DFT results

1. rhombohedral Zn8Au6Mn in R-3, No. 148: r2SCAN avg. Bader charge (Mn) 0.97 e, avg. Bader charge (Au) -0.87 e, avg. Bader charge (Zn) 0.53 e
2. Y2Rh2Cu15 in R-3m: r2SCAN ΔEf -0.16 eV per atom
3. monoclinic ZnCu5Ni in Cm, No. 8: r2SCAN shear modulus μ 57.7 GPa, elastic modulus 155 GPa, lateral contraction ratio ν 0.34, ρ_calc 9.11 g/cc, inverse volume compressibility 164 GPa, universal anisotropy index A^U 1.9
4. cubic InPtPdMg in F-43m, No. 216: r2SCAN electron occupation of the 4d subshell per palladium atom 9.5, occupied Pd 4d band center relative to the Fermi level -3.17 eV, electron occupation of the 5d subshell per platinum atom 9.2, occupied Pt 5d band center relative to the Fermi level -3.37 eV, electron occupation of the 5s subshell per indium atom 1.2, occupied In 5s band center relative to the Fermi level -6.65 eV
5. PbInNpCl6 in P-31c: r2SCAN+rVV10 ΔEf -1.73 eV per atom
6. tetragonal Sc4Sr2As3O2 in I4/mmm, No. 139: r2SCAN (remark: metallic, and in good metals electrons carry most of the heat) B/G 1.54, longitudinal wave velocity 5.64 km/s, S-wave velocity VS 3.33 km/s, average acoustic velocity 3.69 km/s, Debye temperature 405 K, minimum lattice thermal conductivity κ_min 0.93 W m⁻¹ K⁻¹
7. TiNb5 in Cmmm: r2SCAN avg. Bader vol. (Ti) 12.1 Å^3, avg. Bader vol. (Nb) 19.0 Å^3
8. KSO3Cl in Pnma: r2SCAN ΔEf -1.61 eV per atom
9. monoclinic AcYNa2S4 in P2/m, No. 10: r2SCAN+rVV10 ΔEf -2.10 eV per atom
10. orthorhombic Cu3Pd2La3 in Cmcm, No. 63: r2SCAN reflectance dip wavelength 510 nm, reflectivity at the dip wavelength 41 %
11. hexagonal Ir3Rh3V2 in P-6m2, No. 187: r2SCAN avg. Bader vol. (V) 8.7 Å^3, avg. Bader vol. (Rh) 14.4 Å^3, avg. Bader vol. (Ir) 16.1 Å^3
12. tetragonal Sn2Rh2Ca in I4/mmm, No. 139: r2SCAN bandgap calculated with spin–orbit coupling (SOC) 0.00 eV
13. triclinic MgFeVP4O14 in P1, No. 1: r2SCAN+U shifted to the HSE06 gap n (λ = 589 nm, E at 16° to b) 1.70, RI at 589 nm (26° from the c axis) 1.74, refractive index at 589 nm in a direction 33° from the a axis 1.78
14. tetragonal AgBaP in I4_1md, No. 109: r2SCAN+rVV10 energy offset between the first and second valence bands 0.28 eV
15. Sr2Ca4Sb3F2 in I4/mmm: r2SCAN+rVV10 (remark: metallic, and in good metals electrons carry most of the heat) B/G 1.60, longitudinal wave velocity 4.55 km/s, S-wave velocity VS 2.66 km/s, average acoustic velocity 2.95 km/s, Debye temperature 293 K, minimum lattice thermal conductivity κ_min 0.61 W m⁻¹ K⁻¹
16. AcSc(PO4)2 in P-3m1: r2SCAN electron effective mass for density of states calculations 1.2 m_0, effective density of states in the conduction band at 300 K 3.3e+19 cm^-3, spacing of the two lowest CBs 0.50 eV, hole mass 2.1 m_0, hole DOS mass mdh 3.5 m_0, effective density of states for holes at T = 300 K 1.6e+20 cm^-3